At the vdW-DF level, the (10-10) face of Ag3GeSi2Y3 [P-62m] (slab thickness = 12.1 Å) shows a calculated electronic band gap of 0.00 eV.

According to r2SCAN, the (010) face of Mo4TaTi [Cmmm] (slab thickness = 14.3 Å) has a calculated electronic band gap of 0.00 eV.

At the N12-SX level, a (110) film of Na2LiCoH6 (about 7 Å thick, with Cl for the outermost H) (remark: doubtful: the cell's symmetry or starting geometry may have kept it from a lower structure) shows a calculated electronic band gap of 0.00 eV.

According to BEEF-vdW, a (110) film of NbNi2Sn (roughly 11 Å in thickness, outermost Sn sites occupied by Ge) has a calculated electronic band gap of 0.00 eV.

According to SG4, a (010) film of GeIn5 (roughly 8 Å in thickness, outermost In sites occupied by Ga) has a calculated electronic band gap of 0.00 eV.

According to PBEsol+DMFT, MnSe6Sr2Ti [P-3m1] has a calculated electronic band gap of 0.00 eV.

At the PBEsol level, the (100) face of B19 PdTi [Pmma] (slab thickness = 6.8 Å) shows a calculated electronic band gap of 0.00 eV.

According to HSE06, a (100) film of La4Pt4Sr (thickness ≈ 10 Å, indices referred to the ordered cell, Y substituted for the outermost La) has a calculated electronic band gap of 0.00 eV.